Simulation summary

bare TiN(100), tricarbonyl(cycloheptatriene)molybdenum adsorbed on a full inhibitor layer of trimethoxy(propyl)silane (bound by Si(nPr)(OMe)3 → SiC5H13O2* + CH3O*; 1.7 per nm²), less one molecule per cell,, 1.78 nm² cell
functional: optB88-vdW//r2SCAN+rVV10
remark: not checked against measurements
ΔE<sub>ads</sub> for the molecularly adsorbed state (negative = stable): -1.81 eV

bare Ru(0001) slab, H2O adsorbed on a full inhibitor layer of 1,3-dimethylimidazol-2-ylidene (bound by IMe → C5H7N2* + ½ H2; 3.8 per nm²), A = 1.57 nm² per cell
functional: rev-vdW-DF2//r2SCAN+rVV10
remark: r2SCAN+rVV10 missed its lab check on layers' densities and losses
ΔE<sub>ads</sub> for the molecularly adsorbed state (negative = stable): -0.44 eV

bare Rh(111) slab, HfCl4 adsorbed on a full inhibitor layer of aniline (bound by aniline → C6H6N* + ½ H2; 3.0 per nm²), less one molecule per cell,, A = 0.99 nm² per cell
functional: rev-vdW-DF2//r2SCAN+rVV10
remark: not checked against measurements; its electronic state is in doubt; r2SCAN+rVV10's magnetism here may be an artefact; the inhibitors move aside, over an unknown barrier
ΔE<sub>ads</sub> for the molecularly adsorbed state (negative = stable): -1.55 eV

a-Si<sub>3</sub>N<sub>4</sub> surface bearing 4.3 NH<sub>2</sub> groups and 4.3 NH groups per nm², bis(ethylcyclopentadienyl)ruthenium adsorbed on a full inhibitor layer of phenol (bound by phenol → C6H5O* + H*; 1.7 per nm²), A = 1.16 nm² per cell
functional: HSE06-D3(BJ)//r2SCAN+rVV10
remark: not checked against measurements; one patch of a glass that a learned potential made; the slab has a lower form
ΔE<sub>ads</sub> for the molecularly adsorbed state (negative = stable): -1.20 eV

bare Co(0001), HfCl4 adsorbed on a full inhibitor layer of trimethoxy(propyl)silane (bound by Si(nPr)(OMe)3 → SiC6H15O3* + ½ H2; 1.4 per nm²), 1.47 nm² cell
functional: optB88-vdW//r2SCAN+rVV10
remark: not checked against measurements; the inhibitors move aside, over an unknown barrier
ΔE<sub>ads</sub> for the molecularly adsorbed state (negative = stable): -2.51 eV

bare W(110) slab, H2O adsorbed on a full inhibitor layer of butyltrihydroxysilane (bound by Si(nBu)(OH)3 → SiC4H11O3* + ½ H2; 5.4 per nm²), A = 1.48 nm² per cell
functional: rev-vdW-DF2//r2SCAN+rVV10
remark: r2SCAN+rVV10 missed its lab check on layers' densities and losses; includes a rearrangement of the surface
ΔE<sub>ads</sub> for the molecularly adsorbed state (negative = stable): -0.63 eV

bare Cu(111) slab, Si(NCO)4 adsorbed on a full inhibitor layer of aniline (bound by aniline → C6H6N* + ½ H2; 5.4 per nm²), less one molecule per cell,, A = 1.48 nm² per cell
functional: optB88-vdW//r2SCAN+rVV10
remark: not checked against measurements
ΔE<sub>ads</sub> for the molecularly adsorbed state (negative = stable): -0.61 eV

bare Mo(110) slab, Si(NCO)4 adsorbed on a full inhibitor layer of butanethiol (bound by BuSH → C4H9S* + ½ H2; 5.9 per nm²), less one molecule per cell,, A = 1.54 nm² per cell
functional: r2SCAN+rVV10
remark: not checked against measurements
ΔE<sub>ads</sub> for the molecularly adsorbed state (negative = stable): -0.49 eV

hydroxylated monoclinic ZrO<sub>2</sub>(-111) slab with 4.5 bridging OH groups per square nanometre, bearing the O-H* + MoO<sub>2</sub>Br<sub>2</sub> → O-MoO<sub>2</sub>Br* + HBr product, H2 adsorbed, A = 1.33 nm² per cell
functional: ωB97M-V//r2SCAN+rVV10
remark: not checked against measurements
ΔE<sub>ads</sub> for the molecularly adsorbed state (negative = stable): -0.20 eV

OH-terminated a-WO<sub>3</sub> (4.1 OH/nm²) as a model for tungsten native oxide, HfCl4 adsorbed on a full inhibitor layer of 3-hexyne (bound by hexyne + H* → C6H11*; 2.7 per nm²), A = 1.46 nm² per cell
functional: rev-vdW-DF2//r2SCAN+rVV10
remark: not checked against measurements; one patch of a glass that a learned potential made
ΔE<sub>ads</sub> for the molecularly adsorbed state (negative = stable): -0.34 eV

Si(100)-(2×1), with one H on each dimer atom, carrying the product of Si-H* + Mo(NMe2)4 → Si-Mo(NMe2)3* + HNMe2, H2 adsorbed, A = 1.18 nm² per cell
functional: rev-vdW-DF2//r2SCAN+rVV10
remark: not checked against measurements; the precursor's own reaction is doubtful
ΔE<sub>ads</sub> for the molecularly adsorbed state (negative = stable): -0.26 eV

α-cristobalite SiO2(101) with 4.9 NH2 per nm², bis(cyclopentadienyl)ruthenium adsorbed, 1.63 nm² cell
functional: HSE06-D3(BJ)//r2SCAN+rVV10
remark: not checked against measurements; the slab has a lower form; the surface is metastable, as it has a lower form
ΔE<sub>ads</sub> for the molecularly adsorbed state (negative = stable): -0.85 eV